First-principles data

According to DFT (PBEsol), the (0 1 0) surface plane of Ga4Ag2Sc3 [C2/m, No. 12] (8.8 Å thick) has a work function Φ of 4.21 eV.
According to r2SCAN meta-GGA, a Zn_Ir center (4-fold site) in CuIr5Mg2B2 [P4/mbm, No. 127] (1 out of 20) (remark: doubtful) has a DOS within ~0.4 eV of EF of 0.374 states/eV per atom.